Within HSE, Zn substituting for Ga (site 2 of 5) in In3Ga5N4As4 in P3m1 (6.67% Zn) is found to have a calculated gap between filled and empty levels of 0.000 eV.